Compound & Symmetry & Functional & Effective mass m$_n$* for electrons 7° away from [1−1−1] [m0] & Effective mass of electrons at an angle of 5° to the crystallographic a axis [m0] & Effective mass m$_n$* for electrons 12° away from [01−1] [m0] \\
\hline
CsKNbS$_2$Se & P-1 & r2SCAN+rVV10 & 0.94 & 2.6 & 4.0 \\